Calculated properties

2H-MoTe2 in P63/mmc, interstitial N, with the pure elements as reservoirs by r²SCAN+rVV10 with HSE06 band edges (remark: a lower state may be missing; not checked against measurements) -> formation energy with Fermi level in mid gap 1.96 eV, most stable charge with Fermi level in mid gap 0.00 e
the reaction CH* → C* + H* on Al-terminated Al3Ti(110) precovered with 10.7 C per nm², 1.4 nm² cell by rev-vdW-DF2 (remark: the layer has a lower arrangement that the search missed; the surface itself rearranges; counts from the reactant's rearranged layer; may include a further rebuilding of the surface) -> C-H distance in the transition state (breaking bond) 1.72 Å, magnitude of the transition state's imaginary frequency (rigid slab) 1153 cm-1, zero-point correction to the forward barrier -0.12 eV
(-111)-oriented monoclinic HfO2 with a bare surface, band of the antisymmetric deformation of CH3 bonded to N (8 modes per cell) at the reacting site after the step SiMe2(NMe2)2 → SiMe2(NMe2)* + NMe2*, 1.3 nm² surface cell by PBEsol (remark: such values missed their lab check in r2SCAN+rVV10; the product may have lower forms) -> harmonic wavenumber (intensity-weighted mean) 1417 cm-1
coherently strained Si0.5Ge0.5 on (001) silicon, Ge atom (bonded to 2 Si at 2.39 to 2.69 Å and 2 Ge at 2.45 to 2.52 Å; 2.1 Å from the defect's centre; 6.6 Å into the Si0.5Ge0.5 from the interface) at a Ge vacancy (charge -2; 7.8 Å into the Si0.5Ge0.5 from the interface) in a stack by HSE06 ΔSCF (remark: atoms' shifts narrowly missed their lab check; one small model of the interface) -> core-level Ge 2p binding-energy shift (relative to the same atom without the defect) -0.90 eV
gas-phase dissociative electron attachment e⁻ + CrO2(OH)(OtBu) → CrO2(OH)⁻ + OtBu by PBE0-D3(BJ)//ωB97X-D3(BJ) (remark: not checked against measurements; the double hybrid and the other functionals disagree) -> thermochemical threshold energy at 0 K 0.33 eV
the reaction Pt(CH3)2(cod)(g) + 10 O2(g) → Pt(s) + 10 CO2(g) + 9 H2(g), cod: 1,5-cyclooctadiene by ωB97M-V with measured sublimation enthalpies (remark: this method missed its lab check) -> reaction enthalpy at 298 K -41.24 eV
4H-SiC in P6_3mc, defect pair of Al on the Si site and N on the C site (AlSi–NC), 4H polytype, charge 0, on the Si site with 4 C at 1.88 to 1.89 Å and the C site with 4 Si at 1.88 to 1.90 Å, atom: Al with 3 C at 1.96 to 1.97 Å and 1 N at 2.00 Å, part of the defect by r²SCAN ΔSCF (remark: such values missed their lab check, which had only other elements) -> core-level Al 2p binding-energy shift (relative to Al on Si's site at charge -1) 1.08 eV, initial-state part of the Al 2p shift (relative to Al on Si's site at charge -1) 1.01 eV, final-state (screening) part of the Al 2p shift (relative to Al on Si's site at charge -1) 0.07 eV
the reaction AlCl3* → AlCl2* + Cl* on Al-terminated θ-CuAl2(001) precovered with 2.2 acac per nm², 1.83 nm² cell, acac: acetylacetonate by rev-vdW-DF2 (remark: this method missed its lab check on clean surfaces' barriers; the surface itself rearranges; the layer rearranges into a lower form than its reference; the saddle has no imaginary mode on a rigid slab; counts from the reactant's rearranged layer; the top may be too high, as its layer is in a higher form than the reactant's) -> activation barrier from the adsorbed reactant 0.43 eV
gaseous YO(OH), name: hydroxooxoyttrium by binary-encounter-Bethe (BEB) theory on G0W0 levels//ωB97X-D3(BJ) (remark: not checked against measurements) -> peak total electron-impact ionization cross section 9.97 Å², electron energy at the peak of the ionization cross section 78 eV
O adsorbed on clean Ir(100), coverage 0.9 nm⁻², 1.18 nm² supercell by r²SCAN+rVV10 -> mean Bader charge (added O bonded to 2 Ir) -0.78 e, mean O-Ir bond length (added O bonded to 2 Ir) 1.910 Å
a-In–Ga–Zn–O with cation ratio In:Ga:Zn = 2:3:1, Ga atom (neighbours O at 1.81, 1.83, 1.87 and 1.88 Å; nearest metal In at 2.93 Å; 3.88 Å from the defect) at interstitial H (charge +1; as a hydroxyl; nearest metals Ga at 2.3 Å, Ga at 2.6 Å, In at 2.6 Å, In at 3.0 Å and Ga at 3.0 Å) by LAK ΔSCF on r²SCAN geometries (remark: not checked against measurements; a learned potential made the glass; without the cell's charged background, about 0.2 eV higher per unit of positive charge) -> core-level Ga 2p binding-energy shift (relative to its element's mean in the defect-free film) -0.05 eV
the reaction MoCp2* → Mo(cyclo[CCHCHCHCH])(Cp)* + H* on Si-terminated hexagonal MoSi2(10-11) by harmonic transition-state theory on rev-vdW-DF2 (remark: this method missed its lab check on barriers; a lower path, on which other bonds change too, may exist; a much lower path may exist) -> log10 of the backward rate constant in s⁻¹ (300 °C, per site at unit coverages) -2.3